DFT results

the transition state of the gas-phase protolysis TiCpCl3 + HCl → TiCl4 + CpH (singlet path) was studied in ωB97X-D3(BJ), where its r_H–C (forming bond) equals 1.47 angstrom and its Mayer bond order of the developing hydrogen–carbon bond equals 0.34.
Within ωB97X-D3(BJ), the transition state of the gas-phase protolysis TiCpCl3 + HCOOH → Ti(HCOO)Cl3 + CpH (singlet path) is found to have a r_H–C (forming bond) of 1.39 angstrom and a Mayer bond order of the developing hydrogen–carbon bond of 0.47.
Within ωB97X-D3(BJ), the reactant complex of the gas-phase protolysis Pt(CH3O)(MeCp)(CH3)2 + CH3OH → Pt(CH3O)2(MeCp)(CH3) + CH4 (singlet) is found to have a separation of the hydrogen and carbon atoms between which the reaction forms a bond of 3.04 angstrom and a H-C Mayer bond order (bond formed by the reaction) of 0.00.
the gas-phase protonolysis TS for AlH(CH3)F + HF → AlHF2 + CH4 (singlet path) was studied in ωB97X-D3(BJ), where its r_H–C (forming bond) equals 1.62 angstrom and its Mayer bond order of the developing hydrogen–carbon bond equals 0.26.